Simulation summary

Crystal; Symmetry; Case; Functional; Remark; Result
FrLuSe2; #166; +1.6% (10-10) biaxial strain; r²SCAN+SOC; -; "ΔE vs. the undeformed cell 4.191 meV per atom; average in-plane stress (tensile positive) 1.283 GPa"
Ir5Al4Ge; P4/mmm; -1% uniaxial strain along [110]; HISS; doubtful; ΔE vs. the undeformed cell 1.316 meV per atom
ScAuGe; #216; +1.6% strain applied along the [111] axis; DFT-r2SCAN; -; "ΔE vs. the undeformed cell 2.338 meV per atom; uniaxial stress σ (positive in tension) 2.413 GPa"
ordered Sc0.5Al0.5N; #156; -1.6% (0001) biaxial strain; DFT-PBEsol; -; "ΔE vs. the undeformed cell 4.865 meV per atom; average in-plane stress (tensile positive) -4.032 GPa"
L12 Ag3In; -; -1% strain applied along the [111] axis; WC; doubtful: the k-mesh, or the interpolation on it, may be too coarse; "ΔE vs. the undeformed cell 0.209 meV per atom; uniaxial stress σ (positive in tension) -0.720 GPa"
CaCo2Si2; I4/mmm; +2.4% biaxial strain in the (001) plane; PET-MAD-S 1.6 (machine-learned potential); -; "ΔE vs. the undeformed cell 12.27 meV per atom; average in-plane stress (tensile positive) 5.346 GPa"
AgCu8; #139; +2.4% (001) biaxial strain; HSEsol; doubtful; ΔE vs. the undeformed cell 3.260 meV per atom
Ge; #96; -1.5% (001) biaxial strain; SevenNet-0 (machine-learned potential); -; "ΔE vs. the undeformed cell 1.878 meV per atom; average in-plane stress (tensile positive) -0.948 GPa"
CrMn2Ni; #123; -0.75% strain applied along the [100] axis; PET-OMat-S (machine-learned potential); -; "ΔE vs. the undeformed cell 0.069 meV per atom; uniaxial stress σ (positive in tension) -0.239 GPa"
Zn2STe; R3m; +3% biaxial strain in the (10-10) plane, other dimensions held; PET-OMAD-S+D3(BJ) (machine-learned potential); -; "ΔE vs. the undeformed cell 18.02 meV per atom; average in-plane stress (tensile positive) 3.947 GPa"
TeO2; #5; -1.5% (100) biaxial strain; PET-OMAD-S+D3(BJ) (machine-learned potential); doubtful: it relaxed to a cell whose proportions differ from the given one's by over 8%; "ΔE vs. the undeformed cell 1.787 meV per atom; average in-plane stress (tensile positive) -1.347 GPa"
beta-Si3N4; -; -1% strain applied along the [0001] axis; PET-OMat-S (machine-learned potential); -; "ΔE vs. the undeformed cell 1.572 meV per atom; uniaxial stress σ (positive in tension) -4.798 GPa"
In3AlSb3As; Cm; -1.5% uniaxial strain along [100]; DFT-r2SCAN; -; "ΔE vs. the undeformed cell 1.597 meV per atom; uniaxial stress σ (positive in tension) -1.083 GPa"
YGaH6; #166; -1% (0001) biaxial strain; PET-OMAD-S (machine-learned potential); -; "ΔE vs. the undeformed cell 0.838 meV per atom; average in-plane stress (tensile positive) -1.736 GPa"
Be2Mg2Se3Te; #160; +1% strain applied along the [1-100] axis; DFT-PBEsol; -; "ΔE vs. the undeformed cell 0.448 meV per atom; uniaxial stress σ (positive in tension) 0.628 GPa"
Pb3Sn3SeS5; #8; +0.75% (100) biaxial strain; MACE-MPA-0 (machine-learned potential); -; "ΔE vs. the undeformed cell 0.342 meV per atom; average in-plane stress (tensile positive) 0.254 GPa"